Simulation summary

When Y,Ta-codoped polar orthorhombic Hf$_{0.5}$Zr$_{0.5}$O$_{2}$ (Pca2₁) with 12.5% Y and 12.5% Ta on the cation sites (zero stress, single Hf$_{12}$Zr$_{12}$Y$_{4}$Ta$_{4}$O$_{64}$ SQS cell, homogeneous polarization switching with polar and spacer layers interchanged) is calculated with r2SCAN+rVV10 (remark: not checked against measurements), the E$_{reversed}$ − E$_{initial}$ (dopants fixed in place) is -8.2 meV per formula unit and the switched charge density along c divided by two (P$_{s}$) is 52.6 μC cm⁻².
When polar orthorhombic (Pca21) ZrO2 with Ce on 6.25% of the cation sites ((111) film at +3% biaxial strain, one quasi-random Zr30Ce2O64 cell, uniform polarization reversal through the tetragonal structure) is calculated with DFT (LDA) (remark: not checked against measurements; the tetragonal structure is distorted), the E$_{reversed}$ − E$_{initial}$ (dopants fixed in place) is -6.4 meV per formula unit and the switched charge density along c divided by two (P$_{s}$) is 42.6 μC cm⁻².
When polar orthorhombic (Pca21) ZrO2 with Sn on 6.25% of the cation sites (stress-free, one quasi-random Zr30Sn2O64 cell, uniform polarization reversal with the polar and spacer layers swapping roles) is calculated with DFT (PBEsol) (remark: not checked against measurements), the E$_{reversed}$ − E$_{initial}$ (dopants fixed in place) is 0.0 meV per formula unit and the switched charge density along c divided by two (P$_{s}$) is 52.3 μC cm⁻².
When Sc-doped polar orthorhombic Hf$_{0.5}$Zr$_{0.5}$O$_{2}$ (Pca2₁) with Sc on 6.25% of cation sites and charge-compensating vacancies on 1.56% of O sites ((001) film, +1% biaxial strain, Hf$_{15}$Zr$_{15}$Sc$_{2}$O$_{63}$ SQS cell, homogeneous polarization switching via the tetragonal phase) is calculated with DFT (r2SCAN) (remark: not checked against measurements), the E$_{reversed}$ − E$_{initial}$ (dopants fixed in place) is 6.6 meV per formula unit and the switched charge density along c divided by two (P$_{s}$) is 44.9 μC cm⁻².
When polar orthorhombic (Pca21) Hf0.5Zr0.5O2 with Sc on 6.25% of the cation sites and compensating vacancies on 1.56% of the O sites (stress-free, one quasi-random Hf15Zr15Sc2O63 cell, uniform polarization reversal with the polar and spacer layers swapping roles) is calculated with DFT (LDA) (remark: not checked against measurements), the E$_{reversed}$ − E$_{initial}$ (dopants fixed in place) is 15.0 meV per formula unit and the switched charge density along c divided by two (P$_{s}$) is 52.5 μC cm⁻².
When In,Ta-codoped polar orthorhombic Hf$_{0.5}$Zr$_{0.5}$O$_{2}$ (Pca2₁) with 3.12% In and 3.12% Ta on the cation sites (zero stress, single Hf$_{15}$Zr$_{15}$InTaO$_{64}$ SQS cell, homogeneous polarization switching with polar and spacer layers interchanged) is calculated with DFT (LDA) (remark: not checked against measurements), the E$_{reversed}$ − E$_{initial}$ (dopants fixed in place) is -0.6 meV per formula unit and the switched charge density along c divided by two (P$_{s}$) is 56.5 μC cm⁻².
When polar orthorhombic (Pca21) Hf$_{0.5}$Zr$_{0.5}$O$_{2}$ with Si on 6.25% of the cation sites ((111) thin film, in-plane biaxial strain -1%, one Hf$_{15}$Zr$_{15}$Si$_{2}$O$_{64}$ quasirandom supercell, homogeneous ferroelectric switching along the polar/spacer layer-exchange path) is calculated with DFT (r2SCAN) (remark: not checked against measurements), the E$_{reversed}$ − E$_{initial}$ (dopants fixed in place) is -3.7 meV per formula unit and the switched charge density along c divided by two (P$_{s}$) is 38.5 μC cm⁻².
We ran r2SCAN+rVV10 on Sr-doped polar orthorhombic HfO$_{2}$ (Pca2₁) with Sr on 3.12% of cation sites and charge-compensating vacancies on 1.56% of O sites ((001) thin film, in-plane biaxial strain +3%, one Hf$_{31}$SrO$_{63}$ quasirandom supercell, homogeneous ferroelectric switching along the polar/spacer layer-exchange path) (remark: not checked against measurements) and found that its E$_{reversed}$ − E$_{initial}$ (dopants fixed in place) is 9.2 meV per formula unit and its switched charge density along c divided by two (P$_{s}$) is 37.0 μC cm⁻².
We ran r2SCAN+rVV10 on Sc-doped polar orthorhombic ZrO$_{2}$ (Pca2₁) with Sc on 12.5% of cation sites and charge-compensating vacancies on 3.12% of O sites (fully relaxed, one Zr$_{28}$Sc$_{4}$O$_{62}$ SQS, uniform switching through the tetragonal P4_2/nmc structure) (remark: not checked against measurements; the polar phase is strongly distorted) and found that its E$_{reversed}$ − E$_{initial}$ (dopants fixed in place) is 6.1 meV per formula unit and its switched charge density along c divided by two (P$_{s}$) is 39.4 μC cm⁻².
We ran DFT (r2SCAN) on o-HfO$_{2}$:Ce (Pca2₁, 6.25% of cations) with the dopants filling successive neighbouring cation planes stacked along [010] (mechanically free Hf$_{30}$Ce$_{2}$O$_{64}$ cell, single-domain switching, spacer layers turning polar and polar layers nonpolar) (remark: not checked against measurements) and found that its E$_{reversed}$ − E$_{initial}$ (dopants fixed in place) is -0.1 meV per formula unit and its switched charge density along c divided by two (P$_{s}$) is 49.9 μC cm⁻².
When Pca21-phase Hf$_{0.5}$Zr$_{0.5}$O$_{2}$ doped with 3.12% La and 3.12% Y (cation-site basis) and containing 1.56% compensating O vacancies (O-site basis) (zero stress, single Hf$_{15}$Zr$_{15}$LaYO$_{63}$ SQS cell, homogeneous polarization switching with polar and spacer layers interchanged) is calculated with r2SCAN+rVV10 (remark: not checked against measurements), the E$_{reversed}$ − E$_{initial}$ (dopants fixed in place) is 17.1 meV per formula unit and the switched charge density along c divided by two (P$_{s}$) is 47.9 μC cm⁻².
We ran DFT (r2SCAN) on Ni-doped polar orthorhombic Hf$_{0.5}$Zr$_{0.5}$O$_{2}$ (Pca2₁) with Ni on 6.25% of cation sites and charge-compensating vacancies on 3.12% of O sites (fully relaxed, one Hf$_{15}$Zr$_{15}$Ni$_{2}$O$_{62}$ SQS, uniform switching through the tetragonal P4_2/nmc structure) (remark: not checked against measurements; the tetragonal structure is distorted) and found that its E$_{reversed}$ − E$_{initial}$ (dopants fixed in place) is 9.5 meV per formula unit and its switched charge density along c divided by two (P$_{s}$) is 43.7 μC cm⁻².
We ran r2SCAN+rVV10 on In,Nb-codoped polar orthorhombic ZrO$_{2}$ (Pca2₁) with 3.12% In and 3.12% Nb on the cation sites (zero stress, single Zr$_{30}$InNbO$_{64}$ SQS cell, homogeneous polarization switching with polar and spacer layers interchanged) (remark: not checked against measurements) and found that its E$_{reversed}$ − E$_{initial}$ (dopants fixed in place) is -0.3 meV per formula unit and its switched charge density along c divided by two (P$_{s}$) is 53.5 μC cm⁻².
We ran DFT (LDA) on polar orthorhombic (Pca21) ZrO2 with Te on 3.12% of the cation sites (stress-free, one quasi-random Zr31TeO64 cell, uniform polarization reversal with the polar and spacer layers swapping roles) (remark: not checked against measurements) and found that its E$_{reversed}$ − E$_{initial}$ (dopants fixed in place) is 0.0 meV per formula unit and its switched charge density along c divided by two (P$_{s}$) is 54.4 μC cm⁻².
When La,W-codoped polar orthorhombic HfO$_{2}$ (Pca2₁) with 6.25% La and 3.12% W on the cation sites (zero stress, single Hf$_{29}$La$_{2}$WO$_{64}$ SQS cell, homogeneous polarization switching with polar and spacer layers interchanged) is calculated with r2SCAN+rVV10 (remark: not checked against measurements), the E$_{reversed}$ − E$_{initial}$ (dopants fixed in place) is 2.8 meV per formula unit and the switched charge density along c divided by two (P$_{s}$) is 52.2 μC cm⁻².
We ran DFT (r2SCAN) on Y,Ta-codoped polar orthorhombic ZrO$_{2}$ (Pca2₁) with 3.12% Y and 3.12% Ta on the cation sites (zero stress, single Zr$_{30}$YTaO$_{64}$ SQS cell, homogeneous polarization switching with polar and spacer layers interchanged) (remark: not checked against measurements) and found that its E$_{reversed}$ − E$_{initial}$ (dopants fixed in place) is 0.1 meV per formula unit and its switched charge density along c divided by two (P$_{s}$) is 51.2 μC cm⁻².